Computed values

Compound	Symmetry	Theory	Isochoric specific heat at 298 K [J/(g K)]
SnGa4Ba4Se12	P-42_1c, No. 114	r²SCAN+rVV10	0.265
MnLuO3	Pnma, No. 62	r²SCAN+U	0.352